Computed values

| Crystal | Space group | Method | Atomic volume [Å³/atom] |
|---|---|---|---|
| ordered Sn0.5Ge0.5O2 | P2/c | rigid-ion Morse (force field) | 10.5 |